Crystal & System & Functional & Remark & Mean hop length along the easiest endless path [Å] \\
\hline
one hydrogen atom introduced into the amorphous Ti$_{35}$Al$_{15}$N$_{50}$ structure & mean value for the set of cells & r2SCAN on a learned potential's geometries & one hop may have a higher saddle; a learned potential made the glass & 1.6 \\
one carbon atom introduced into the amorphous Ta$_2$N structure & mean value for the set of cells & r2SCAN on a learned potential's geometries & an unconverged hop may be higher; a learned potential made the glass & 1.5 \\
one oxygen atom introduced into the amorphous Ru$_{70}$Ta$_{30}$ structure & mean value for the set of cells & r2SCAN on a learned potential's geometries & a learned potential made the glass & 1.5 \\
one chlorine atom introduced into the amorphous Ta$_2$N structure & mean value for the set of cells & r2SCAN on a learned potential's geometries & an unconverged hop may be higher; a learned potential made the glass & 1.3 \\